Within r²SCAN, a-Mg₀.₂₈Ta₀.₂₆Hf₀.₂₄Al₀.₂₂O₁.₇₄ (remark: a learned potential made the glass) is found to have an ε(0) of 17.035. a-ZnSnOx (Zn:Sn = 70:30) was studied in r2SCAN+rVV10 (remark: a learned potential made the glass), where its ρ equals 6.049 g/cm3, its elastic modulus (E) equals 108.366 GPa, its mean coordination of the cations equals 4.758, its avg. bond length equals 2.022 Å and its ΔE_form equals -1.641 eV per atom. amorphous Si60Sr40 oxide was studied in r²SCAN (remark: a learned potential made the glass), where its energy of formation per atom equals -3.097 eV per atom. Substitutional Ru on the In site (RuIn) in a-O-In (40 at.% In, balance O) (average over sites) was studied in HSE (remark: this method missed its lab check; a learned potential made the glass; often inside a band), where its ε_vert(+2→+3) − E_VBM equals -0.45 eV, its vertical transition level (+2 → +3), depth below the conduction band minimum equals 2.55 eV, its ε_vert(+2→+1) − E_VBM equals 2.46 eV and its vertical transition level (+2 → +1), depth below the conduction band minimum equals -0.34 eV.